Computed values

r2SCAN predicts that Zn2Ga5 [C2/c, no. 15] has a plasma frequency of 8.99 eV, a rms Fermi velocity of 13.0 ×10⁵ m/s, a resistivity times mean free path of 8.41 ×10⁻¹⁶ Ω m², a lowest plasma frequency of 7.66 eV, a highest plasma frequency of 9.78 eV and a resistivity times mean free path along best axis of 7.16 ×10⁻¹⁶ Ω m². r2SCAN gives TlAgMg2F6 [Fm-3m, no. 225] an energy above hull of 19 meV/atom, a cohesive energy of 4.27 eV/atom, a density of 6.17 g/cm³ and a formation energy with spin-orbit coupling of -2.886 eV/atom. r2SCAN gives Hf3ZrC2 [R-3m] a volume of 16.6 Å³/atom. r2SCAN+rVV10 gives BiHfSe [P3m1, no. 156] a volume of 26.9 Å³/atom. r2SCAN gives TiNbAlC [P63mc, no. 186] a field gradient Vzz (Ti) of 2.16 ×10²¹ V/m², a field gradient's asymmetry (Ti) of 0.00, a quadrupole coupling size (Ti) of 12.9 MHz, a highest NQR line (Ti) of 2.77 MHz, a field gradient Vzz (Nb) of 3.68 ×10²¹ V/m² and a field gradient's asymmetry (Nb) of 0.00. r2SCAN+rVV10 gives K4Ce3AgS8 [R-3m, no. 166] a volume of 26.3 Å³/atom. r2SCAN predicts that La2Co3As4 [P-4m2, no. 115] has a volume of 18.6 Å³/atom. r2SCAN gives YCu3Al2 [P6/mmm, no. 191] a states at the Fermi level per eV per atom of its element (Y 4d) of 0.90, a states at the Fermi level per eV per atom of its element (Cu 3d) of 0.11 and a states at the Fermi level per eV per atom of its element (Al 3p) of 0.42.